Calculations on the intermediate in the aqueous cleavage of the Ge-Si bond of Ge(SiH3)(OH)2-SiH3 (a cluster model of SiGe) by H3PO4 (3 further explicit waters, etchant at 1 mol/L, direct path with no adduct; at this point: with the bond broken and a new group on the center) with B3LYP-D4/C-PCM yield a Ge(central)–Si(leaving) bond length of 3.744 Å. Calculations on the TS1 structure on the aqueous-phase pathway for Ge–Si scission of GeH2(OH)-SiH3 (a molecular model of SiGe) by the HF2⁻ anion (3 further explicit waters, etchant at 1 mol/L, direct path with no adduct; at this point: Ge-F forms and Ge-Si breaks) with B3LYP-D4/C-PCM yield a Ge(central)–Si(leaving) bond length of 3.340 Å, an unsigned wavenumber of the imaginary mode of 59 cm^-1, a germanium–fluorine separation along the forming bond of 1.831 Å and a forming bond–leaving group bond angle of 163 deg. With B3LYP-D4/C-PCM, we obtain for the first transition state in the aqueous oxidation of the Ge-Si bond of Ge(SiH3)F2-SiH3 (a cluster model of SiGe) by peracetic acid (3 further explicit waters, etchant at 1 mol/L, multistep oxidation; at this point: Si-O forms and H transfer) a Ge(central)–Si(leaving) bond length of 2.519 Å and an unsigned wavenumber of the imaginary mode of 492 cm^-1. With B3LYP-D4/C-PCM, we obtain for the second transition state in the aqueous oxidation of the Ge-Si bond of GeH2(SiH3)-SiH3 (a cluster model of SiGe) by H2O2 with NH3 (3 further explicit waters, etchant at 1 mol/L, its parts already together, multistep oxidation; at this point: Ge-Si breaks) a Ge(central)–Si(leaving) bond length of 2.953 Å and an unsigned wavenumber of the imaginary mode of 66 cm^-1. With B3LYP-D4/C-PCM, we obtain for the first intermediate in the aqueous cleavage of the Ge-Si bond of GeH(OH)2-SiH3 (a cluster model of SiGe) by F⁻ (3 further explicit waters, etchant at 1 mol/L, associative path; at this point: adduct) a Ge(central)–Si(leaving) bond length of 2.386 Å, a length of the new Ge-F bond of 2.107 Å and an entering group–reaction centre–leaving group bond angle of 83 deg. Calculations on the transition state in the aqueous cleavage of the Ge-Si bond of Ge(GeH3)2(OH)-SiH3 (a cluster model of SiGe) by water (3 further explicit waters, in pure water, direct path with no adduct; at this point: Ge-O forms, Ge-Si breaks and H transfer) with B3LYP-D4/C-PCM yield a Ge(central)–Si(leaving) bond length of 3.328 Å, an unsigned wavenumber of the imaginary mode of 91 cm^-1, a germanium–oxygen separation along the forming bond of 1.959 Å and a forming bond–leaving group bond angle of 72 deg. Calculations on the first intermediate in the aqueous oxidation of the Ge-Si bond of Ge(SiH3)(OH)2-SiH3 (a cluster model of SiGe) by HO2⁻ (3 further explicit waters, etchant at 1 mol/L, multistep oxidation; at this point: adduct) with B3LYP-D4/C-PCM yield a Ge(central)–Si(leaving) bond length of 2.400 Å. Calculations on the second transition state in the aqueous oxidation of the Ge-Si bond of Ge(OH)2F-SiH3 (a cluster model of SiGe) by H2O2 (3 further explicit waters, etchant at 1 mol/L, multistep oxidation; at this point: Ge-Si breaks and H transfer) with B3LYP-D4/C-PCM yield a Ge(central)–Si(leaving) bond length of 2.911 Å and an unsigned wavenumber of the imaginary mode of 400 cm^-1. With B3LYP-D4/C-PCM, we obtain for the first intermediate in the aqueous cleavage of the Ge-Si bond of Ge(OH)3-SiH3 (a cluster model of SiGe) by water (3 further explicit waters, in pure water, associative path; at this point: adduct) a Ge(central)–Si(leaving) bond length of 2.398 Å. With B3LYP-D4/C-PCM, we obtain for the first intermediate in the aqueous oxidation of the Ge-Si bond of Ge(SiH3)2(OH)-SiH3 (a cluster model of SiGe) by H2O2 (3 further explicit waters, etchant at 1 mol/L, multistep oxidation; at this point: with the bond whole) a Ge(central)–Si(leaving) bond length of 2.936 Å. Calculations on the transition state in the aqueous cleavage of the Ge-Si bond of GeH2(SiH3)-SiH3 (a cluster model of SiGe) by water (helped by H3PO4) (3 further explicit waters, etchant at 1 mol/L, direct path with no adduct; at this point: Ge-O forms, Ge-Si breaks and H transfer) with B3LYP-D4/C-PCM yield a Ge(central)–Si(leaving) bond length of 3.142 Å, an unsigned wavenumber of the imaginary mode of 1196 cm^-1, a germanium–oxygen separation along the forming bond of 2.036 Å and a forming bond–leaving group bond angle of 174 deg. Calculations on the second intermediate in the aqueous cleavage of the Ge-Si bond of Ge(OSiH3)2(SiH3)-SiH3 (a cluster model of SiGe under its native oxide) by F⁻ (3 further explicit waters, etchant at 1 mol/L, associative path; at this point: with the bond broken and a new group on the center) with B3LYP-D4/C-PCM yield a Ge(central)–Si(leaving) bond length of 4.239 Å, a length of the new Ge-F bond of 1.905 Å and an entering group–reaction centre–leaving group bond angle of 135 deg.